DFT results

According to r2SCAN, the complex formed by a Ti substitutional on Hf and a F substitutional on O in hafnon (hafnium silicate) (charge 0, Cs symmetry, atom: the defect's F, with 1 Si and 1 Hf as neighbours) has a ∠Si–F–Hf of 167 deg.